Calculated properties

DFT (PBEsol) run on a single W adatom on Cu(111) with Ag in a quarter of its top layer (remark: the same calculation in r2SCAN+rVV10 missed its lab check on metal adatoms; the added element's arrangement is assumed) finished: adatom adsorption energy, E_ads = E(slab+atom) − E(slab) − E(atom) = -3.824 eV